When lead chloroiodide (P4/nmm, #129) is calculated with r2SCAN+rVV10, the ρ is 6.74 g/cc, the energy above the convex hull of competing phases is 15 meV/atom and the cohesive energy of the solid is 3.05 eV/atom.
We ran r2SCAN+rVV10 on copper germanium telluride (Cc, #9) and found that its ρ is 6.11 g/cc, its energy above the convex hull of competing phases is 17 meV/atom and its cohesive energy of the solid is 3.40 eV/atom. In the lab, Cu2GeTe3 (phase not stated) shows a density of 5.92 g/cm³.
We ran r2SCAN meta-GGA on Y7Co6Al5 (C2/m, #12) and found that its ρ is 5.36 g/cc, its energy above the convex hull of competing phases is 19 meV/atom, its cohesive energy of the solid is 4.50 eV/atom and its D(EF) is 0.62 per eV per atom.
When AcRhSi3 (C2/m) is calculated with r2SCAN meta-GGA, the ρ is 7.26 g/cc, the energy above the convex hull of competing phases is 33 meV/atom, the cohesive energy of the solid is 5.35 eV/atom and the D(EF) is 0.29 per eV per atom.
We ran r2SCAN meta-GGA on TlBiO2 (C2/c, #15) and found that its ρ is 8.43 g/cc, its energy above the convex hull of competing phases is 20 meV/atom and its cohesive energy of the solid is 3.56 eV/atom.
When Pd2Ga2Al (P-3m1, #164) is calculated with r2SCAN meta-GGA, the ρ is 7.86 g/cc, the energy above the convex hull of competing phases is 10 meV/atom, the cohesive energy of the solid is 4.13 eV/atom and the D(EF) is 0.23 per eV per atom.
We ran r2SCAN+rVV10 on Tl2GeSiTe4 (I-42m, #121) and found that its ρ is 6.74 g/cc, its energy above the convex hull of competing phases is 30 meV/atom, its cohesive energy of the solid is 3.12 eV/atom and its D(EF) is 0.06 per eV per atom.
When Ba2Zr2O5 (P4/mmm) is calculated with r2SCAN meta-GGA, the ρ is 6.07 g/cc, the energy above the convex hull of competing phases is 96 meV/atom, the cohesive energy of the solid is 6.52 eV/atom and the D(EF) is 0.06 per eV per atom.
We ran r2SCAN meta-GGA on TaRuTe4 (C2/m) (no spin) and found that its ρ is 7.94 g/cc, its cohesive energy of the solid is 4.30 eV/atom and its D(EF) is 0.239 per eV per atom.
When LiSiBO4 (I-4, #82) is calculated with r2SCAN meta-GGA, the ρ is 2.77 g/cc, the energy above the convex hull of competing phases is -8 meV/atom and the cohesive energy of the solid is 6.17 eV/atom.
When Hf2CuAl3 (P63/mmc, #194) is calculated with r2SCAN meta-GGA, the ρ is 8.46 g/cc, the energy above the convex hull of competing phases is 5 meV/atom, the cohesive energy of the solid is 5.06 eV/atom and the D(EF) is 0.53 per eV per atom.
We ran r2SCAN meta-GGA on Ni5SnBi (Cmcm) and found that its ρ is 9.88 g/cc, its cohesive energy of the solid is 4.09 eV/atom and its D(EF) is 0.92 per eV per atom.
We ran r2SCAN+rVV10 on Cd3Zn2TeSe4 (Imm2) and found that its ρ is 5.64 g/cc, its energy above the convex hull of competing phases is 29 meV/atom and its cohesive energy of the solid is 2.76 eV/atom.
When LiAlTi2O6 (R3) is calculated with r2SCAN meta-GGA, the ρ is 3.90 g/cc, the energy above the convex hull of competing phases is 25 meV/atom and the cohesive energy of the solid is 6.32 eV/atom.
When Mn2Ga2C (P63/mmc, #194) is calculated with r2SCAN meta-GGA, the ρ is 6.89 g/cc, the energy above the convex hull of competing phases is 83 meV/atom, the cohesive energy of the solid is 4.06 eV/atom and the D(EF) is 0.37 per eV per atom.
When Li2Ge(OH)6 (P-3, #147) is calculated with r2SCAN+rVV10, the ρ is 2.93 g/cc, the energy above the convex hull of competing phases is 5 meV/atom and the cohesive energy of the solid is 4.07 eV/atom.
When CaRh (Pm-3m, #221) is calculated with r2SCAN meta-GGA, the ρ is 6.10 g/cc, the energy above the convex hull of competing phases is 130 meV/atom, the cohesive energy of the solid is 4.02 eV/atom and the D(EF) is 0.53 per eV per atom.
When MnHf2N4 (Fd-3m, #227) is calculated with r2SCAN meta-GGA, the ρ is 9.10 g/cc, the energy above the convex hull of competing phases is 320 meV/atom, the cohesive energy of the solid is 6.11 eV/atom and the D(EF) is 0.32 per eV per atom.
When OsIr (P-3m1, #164) is calculated with r2SCAN meta-GGA, the ρ is 22.46 g/cc, the energy above the convex hull of competing phases is 7 meV/atom, the cohesive energy of the solid is 7.63 eV/atom and the D(EF) is 0.64 per eV per atom.
We ran r2SCAN meta-GGA on LuHf2Pt3Sn2Bi (P-4m2, #115) and found that its ρ is 13.00 g/cc, its energy above the convex hull of competing phases is 13 meV/atom and its cohesive energy of the solid is 5.84 eV/atom.
We ran r2SCAN meta-GGA on NbNi3 (Pmmn) and found that its ρ is 9.28 g/cc, its energy above the convex hull of competing phases is -79 meV/atom, its cohesive energy of the solid is 5.38 eV/atom and its D(EF) is 0.63 per eV per atom.
We ran r2SCAN0 on Ba35PtO36 (Amm2) and found that its ρ is 6.38 g/cc and its energy above the convex hull of competing phases is 42 meV/atom.
When K2NaY5Bi4Se2 (R-3m, #166) is calculated with r2SCAN+rVV10, the ρ is 5.30 g/cc, the energy above the convex hull of competing phases is 31 meV/atom, the cohesive energy of the solid is 4.09 eV/atom and the D(EF) is 0.21 per eV per atom.
When Sr2FeHfO6 (C2/m, #12) is calculated with r2SCAN+rVV10, the ρ is 6.79 g/cc, the energy above the convex hull of competing phases is 60 meV/atom and the cohesive energy of the solid is 6.23 eV/atom.